Al₆P₅As (space group P3m1) by PET-OMat-S (machine-learned potential) -> formation enthalpy -0.60 eV per atom
BaSnS₂ (space group R-3m) by DFT-r2SCAN (remark: doubtful: it includes the strain energy of another functional's geometry) -> formation enthalpy -1.35 eV per atom
Ta2Si4C5 (space group R-3m) by DFT (LDA) (remark: doubtful: it includes the strain energy of another functional's geometry) -> formation enthalpy -0.05 eV per atom
h-boron nitride (space group P6₃/mmc), initially P63/mmc by rev-vdW-DF2 -> formation enthalpy -1.37 eV per atom [expt.: formation enthalpy = -254.4 kJ/mol (hexagonal, 298 K)]
BaCdFe₄O₈ (space group Imm2) by PBE+U -> formation enthalpy -1.85 eV per atom
SrRuSe₃ (space group Pm-3m) by SevenNet-l3i5 (machine-learned potential) -> formation enthalpy -0.46 eV per atom
rock-salt strontium monosulfide by DFT-r2SCAN -> formation enthalpy -2.49 eV per atom [expt.: formation enthalpy = -472.4 kJ/mol, or -2.448 eV/atom (298 K)]
In2PSb (space group Cm) by DFT-PBE (remark: doubtful: it includes the strain energy of another functional's geometry) -> formation enthalpy 0.09 eV per atom